We ran PBEsol on the H interstitial (Hᵢ) in cubic Ag in Fm3̄m (remark: not checked against measurements) and found that its formation energy relative to the most stable H site is 0.00 eV. We ran HSE06 on the vacancy–Sb complex (V_{Ge}–Sb_{Ge}) in Ge (total magnetization (μB): 2 for q = -1, 1 for q = -2) (remark: the spin is unsure; depends on the cell's size; from an extrapolated curve; such barriers missed their lab check, and real ones can be far lower) and found that its classical hole-capture energy barrier from the crossing of the configuration-coordinate curves, initial charge -2 is 0.81 eV. When the band of the Si-O stretch of OH bonded to Si (mixed with the bend of OH bonded to Si; motion of the slab's own bonds; the lower in wavenumber of 2 such; one mode per cell) at the reacting site after the step Hf-O-H* + ZrCl4 → Hf-O-ZrCl3* + HCl (earlier: HfCl4 binds at O-H and loses Cl as HCl, then H2O replaces the grafted group's Cl with OH, releasing HCl (three times)) on α-cristobalite SiO₂(101) surface with 4.9 single silanol groups per nm² (1.6 nm² supercell) is calculated with PBEsol (remark: such values missed their lab check in r2SCAN+rVV10; the product may have lower forms), the wave number (harmonic) is 906 cm⁻¹. When the gas-phase electron-impact dissociative ionization SiF₃(SH) + e⁻ → SH⁺ + SiF₃ + 2e⁻ is calculated with CCSD(T)//ωB97X-D3(BJ) (remark: not checked against measurements), the reaction threshold energy from thermochemistry at 0 K is 14.49 eV. We ran HSE06 on Ga-site Hf (Hf_{Ga}) in GaN (defect charge of +1) (remark: from a small supercell, whose images affect the defect strongly) and found that its on-site force constant of Hf along the softest direction is 27.5 eV/Å², its intermediate principal value of the onsite force-constant tensor Φii of the hafnium atom is 32.3 eV/Å² and its on-site force constant of Hf along the stiffest direction is 32.3 eV/Å². We ran r2SCAN+rVV10 on a 5-atom Cu cluster on hydroxylated monoclinic HfO2(-111), with 2.3 terminal OH and 2.3 bridging OH per nm² (lowest-energy flat-lying configuration) (remark: the flat form isn't level) and found that its r_min(Cu-Cu) within the cluster is 2.27 Å, its shortest bond length to surface O is 1.95 Å, its Bader net charge on the supported cluster (positive = electron-deficient) is 0.22 e, its net spin magnetisation of the cluster by Hirshfeld partitioning is 0.7 Bohr magnetons and its cluster–support adhesion energy, E_adh (gas-phase cluster fixed in the adsorbed geometry as reference, positive for binding) is 4.37 eV. When C on Se's site in zinc-blende ZnSe in F-43m is calculated with DD-RSH-CAM (remark: a further charge may be stable), the most positive stable charge state is 0.00 e and the minimum stable charge q_min is -2 e. When the polar Pca2₁ phase of Hf₀.₅Zr₀.₅O₂ with 3.12 cat.% Be and compensating vacancies on 1.56% of O sites (zero external stress, random alloy modelled by one Zr₁₆Hf₁₅BeO₆₃ SQS) is calculated with HSE06 (remark: not checked against measurements), the a is 5.252 Å, the cell parameter b is 5.044 Å and the lattice constant c is 5.090 Å. We ran optB88-vdW//r2SCAN+rVV10 on the reaction Et2S2 → C2H5S* + C2H5S* (Et2S2 = diethyl disulfide) on clean Mo(110) (1.12 nm² surface unit cell) (remark: not checked against measurements) and found that its final-state energy with products adsorbed, relative to reactants at infinite separation is -5.19 eV. We ran rev-vdW-DF2 on an adlayer of EtCp on Si-terminated CoSi2(111) (1.12 nm² surface supercell) (remark: not checked against measurements; a forced packing, past saturation) and found that its adlayer formation energy per adsorbate at 5.4/nm², with gaseous CH₄ and H₂ as reference states is 7.42 eV. When polar orthorhombic HfO₂ (S.G. 29, Pca21), 3.12% O site vacancies, uncompensated (-2% biaxially strained single-domain (001) film, Hf₃₂O₆₂ cell, axes 1 and 3 along the long axis and the fluorite-referenced polarization, respectively) is calculated with LDA (remark: not checked against measurements), the elastic constant C11 is 474 GPa, the elastic constant C22 is 406 GPa, the elastic constant C33 is 406 GPa, the elastic constant C23 is 151 GPa, the elastic constant C13 is 154 GPa and the elastic constant C12 is 213 GPa. When a near-interface N vacancy in SiO₂/Si₃N₄ (d = 2.4 Å from interface 2 into a-Si₃N₄, local coordination 3 × Si) is calculated with r2SCAN (remark: one site in one model; shallow levels aren't counted), the most stable defect charge state with the Fermi energy at the amorphous Si₃N₄ valence-band edge is 1 e and the q(EF = E_CBM), a-Si₃N₄ is -1 e. When gaseous Ir(py) (name: (pyridine)iridium) is calculated with ωB97M-V//ωB97X-D3(BJ) (remark: not checked against measurements; a ground state's spin is unsure), the adiabatic electron affinity (optimised anion fragmented but still loosely held together) is 0.51 eV. We ran r2SCAN on the 12 non-hydroxyl O atoms (those within 4 Å of the defect) at interstitial H (charge -1; as a hydroxyl; nearest metals Ga at 2.3 Å, Ga at 2.5 Å, Ga at 2.6 Å, Ga at 2.9 Å and Ga at 3.2 Å) in amorphous Ga₂O₃ (a-Ga₂O₃) (remark: not checked against measurements; a learned potential made the glass; metals trap two of the electrons, and in HSE06 such forms are almost never as stable as charge +1; includes a lasting rearrangement of the glass; without the cell's charged background, about 0.2 eV higher per unit of positive charge) and found that its average initial-state O 1s BE shift vs. the same atoms in the defect-free cell is -0.16 eV. When the gas-phase dissociative electron attachment e⁻ + Ni(OH)(acac) → Ni(acac)⁻ + OH (acac: acetylacetonato) is calculated with B2GP-PLYP-D3(BJ)//ωB97X-D3(BJ) (remark: not checked against measurements), the reaction threshold energy from thermochemistry at 0 K is 2.81 eV. When Rh_3 adsorbed on the (2×1) O/W(110) surface with 0.50 ML O in triply coordinated sites (energetically lowest form found, including reactive binding to the surface) is calculated with r2SCAN+rVV10 (remark: it reacts with the surface, and a lower structure may well be missing), the r_min(Rh-Rh) within the cluster is 2.76 Å, the shortest bond length to surface W is 2.43 Å, the Bader net charge on the supported cluster (positive = electron-deficient) is -1.55 e, the net spin magnetisation of the cluster by Hirshfeld partitioning is 0.0 Bohr magnetons and the cluster–support adhesion energy, E_adh (gas-phase cluster fixed in the adsorbed geometry as reference, positive for binding) is 13.26 eV. When the Ni interstitial (Niᵢ) in hexagonal CdS is calculated with DD-RSH-CAM, the r_min(Ni–S), charge state q = +2 is 2.55 Å and the r_min(Ni–S), charge state q = +1 is 2.32 Å. When a free-standing ZrO₂ slab (parent phase: monoclinic P21/c, orientation: (100), cation layers: 6) (under -3% biaxial strain, clean surfaces) is calculated with HSE06 on r2SCAN+rVV10 geometries (remark: this method missed its lab check; the k-mesh can miss a band edge), the ionization energy from the bulk VBM averaged over both surfaces is 8.42 eV. We ran RPBE on off-center F on the Si site in orthorhombic ZrSi₂ in Cmcm (Si site, Wyckoff 4c, nearest neighbor Si, dNN = 2.60 Å) (remark: not checked against measurements) and found that its formation energy above that of the most favorable F site, at the Zr-rich extreme where the formation energy of a native defect falls to zero is 0.06 eV, its formation energy above that of the most favorable F site, at the Si-rich extreme where the formation energy of a native defect falls to zero is 1.03 eV and its E_f − E_f,min for F sites at mid-range chemical potentials is 0.06 eV. When perovskite-structured BaTiO₃ with 1 vacancy on the Ba sublattice and 1 on the O sublattice per 8 f.u. (minimum-energy configuration among those examined, no residual stress, sp. gr. Cm) is calculated with PBEsol (remark: not checked against measurements), the ω_min of the optical phonons at Γ (38-atom cell, nonanalytic term excluded) is 88 cm⁻¹ and the highest Γ-point optical phonon frequency (38-atom cell, without LO-TO splitting) is 856 cm⁻¹. When the etch step (*N)2(*NH)SiF + HF(g) → (*N)2SiF2···*NH2 (HF adding across the Si-N back bond (to *NH), with a neighbouring group of the surface as the proton's relay) on β-Si₃N₄(0001) (OH: 6.0 nm⁻², NH: 6.0 nm⁻²) (1.50 nm² supercell) is calculated with transition-state theory on rev-vdW-DF2//r2SCAN+rVV10 (remark: r2SCAN+rVV10 missed its lab check on barriers; the surface is metastable, as it has a lower form), the log10 of the forward rate per vacant site (s⁻¹) from the gas at a reactant partial pressure of 1 Torr and 25 °C is -9.5, the log10 of the forward rate per vacant site (s⁻¹) from the gas at a reactant partial pressure of 1 Torr and 250 °C is -4.6, the log10 of the forward rate per vacant site (s⁻¹) from the gas at a reactant partial pressure of 1 Torr and 600 °C is -2.0, the log10 of the rate constant in s⁻¹ for reaction from the adsorbed state at 25 °C is -7.4, the log10 of the rate constant in s⁻¹ for reaction from the adsorbed state at 250 °C is 0.9 and the log10 of the rate constant in s⁻¹ for reaction from the adsorbed state at 600 °C is 5.3. When the gas-phase ion-pair formation e⁻ + Co(O2CH) → Co⁺ + O2CH⁻ + e⁻ is calculated with PBE0-D3(BJ)//ωB97X-D3(BJ) (remark: not checked against measurements; the double hybrid and the other functionals disagree), the reaction threshold energy from thermochemistry at 0 K is 8.03 eV. We ran r2SCAN on an In atom (bonded to 5 O; 3.20 Å from the defect) at interstitial H (charge -1; as H on metal; nearest metals In at 1.7 Å, Ga at 2.4 Å, In at 2.6 Å, In at 3.1 Å and In at 3.2 Å) in amorphous InGaZnO₄ (a-InGaZnO₄) (remark: such values missed their lab check, which had only other elements; a learned potential made the glass; usually not the lowest form at this charge) and found that its indium-115 quadrupolar coupling C_Q is 168 MHz and its EFG tensor asymmetry is 0.84. We ran PBEsol ΔSCF on r2SCAN+rVV10 geometries on an O atom (in CO2; bonded to C) of reacted CO2 (inserted into a surface Si-Si bond) on H-terminated Si(100)-(2×1) (one H per dimer atom) (surface coverage 0.85 nm⁻²) (remark: other products may be lower; less sure, as electrons probably drifted into a level that the hole pulls down) and found that its binding energy Eb of the oxygen 1s level with respect to the vacuum level of the surface without adsorbates (calibrated to one measured line) is 535.72 eV. When a wurtzite-type Ga₀.₆₇Sc₀.₃₃N(0001) capacitor with Ta-terminated TaN(111) electrodes at zero bias (8 cation planes thick, ordered alloy with zigzag chains of the rarer cation, rock-salt TaN strained to fit the film, single domain, at the interface that the polarization points toward) is calculated with r2SCAN+rVV10 (remark: not checked against measurements; the electrode is strained by up to 6.5%; an interface reacted; the film reconstructed here), the Sc(film)–Ta(electrode) contacts per unit interface area is 10.6 per nm², the shortest Sc(film)–Ta(electrode) distance is 3.04 Å and the average Sc(film)–Ta(electrode) contact distance is 3.14 Å. We ran rev-vdW-DF2 on pseudomorphic niobium on a single layer of WS₂ (remark: the same calculation in r2SCAN+rVV10 missed its lab check on wetting; the program warned about an electronic state) and found that its per-atom atomization energy of the first adsorbed monolayer, to free atoms and the bare substrate is 5.44 eV. When an ordered monolayer of the carboxylic acid C11H5F17O2 (R-COOH → RCOO* + H*, R = 1H,1H,2H,2H-perfluorodecyl, H* on a surface anion) on TiO₂(101) (anatase, clean surface) (grafting density 3.45 molecules/nm², 2 per simulation cell) is calculated with rev-vdW-DF2 (remark: not checked against measurements), the average reaction energy per adsorbate (uncoated surface and gas as reference, negative = favourable) is -1.91 eV and the reaction energy per unit area relative to the uncoated surface and gas-phase molecules (negative = favorable) is -6.6 eV/nm². We ran r2SCAN + spin-orbit coupling on rhombohedral Pt₂Te₃ in R3̄m (r²SCAN geometry) (remark: without dispersion, so weakly bound layers or chains may lie too far apart) and found that its ballistic-limit conductance per cross-sectional area, current crossing the (0001) plane is 0.119 ×10¹⁵ S/m², its ballistic-limit conductance per cross-sectional area, current crossing the (101̄0) plane is 0.284 ×10¹⁵ S/m², its ballistic-limit conductance per cross-sectional area, current crossing the (112̄0) plane is 0.279 ×10¹⁵ S/m² and its ballistic-limit conductance per cross-sectional area, current crossing the (101̄1) plane is 0.285 ×10¹⁵ S/m². When the reaction H2* + F* → HF* + H* on Al-terminated γ-TiAl(110) is calculated with rev-vdW-DF2 (remark: this method missed its lab check; only an estimate, as no saddle converged), the barrier height from the separately adsorbed reactants is 1.21 eV. When a Ga atom (neighbours O at 1.77, 1.78 and 1.79 Å; nearest metal Zn at 3.07 Å; 2.04 Å from the defect) at an O vacancy (charge +2; the missing O was bonded to 1 Ga and 2 Zn; nearest metals Zn at 2.0 Å, Ga at 2.0 Å, Zn at 2.5 Å, Zn at 3.2 Å and Ga at 3.2 Å) in amorphous Ga-Zn mixed oxide with a molar Ga-to-Zn ratio of 1:5 is calculated with r2SCAN ΔSCF (remark: not checked against measurements; a learned potential made the glass; without the cell's charged background, about 0.2 eV higher per unit of positive charge), the gallium 2p core-level binding energy minus its mean value in the film without defects is 1.20 eV. When β-Mn-type Al₂Mo₃C (r²SCAN geometry) is calculated with r2SCAN + Boltzmann transport with a constant mean free path (remark: this method missed its lab check), the Hall carrier concentration nH at 295 K (from the magnitude of the mean RH) is 0.704 ×10²² cm⁻³ and the carrier Hall mobility normalised to a mean free path of 1 nm at 295 K is 3.72 cm² V⁻¹ s⁻¹. When hexagonal AuScGe in P6₃mc (r²SCAN geometry) is calculated with LAK, the ρλ along the a axis at constant λ is 144 ×10⁻¹⁶ Ω m², the ρ₀λ product along c (constant mean free path approximation) is 159 ×10⁻¹⁶ Ω m² and the ρλ (constant λ, from direction-averaged σ) is 149 ×10⁻¹⁶ Ω m².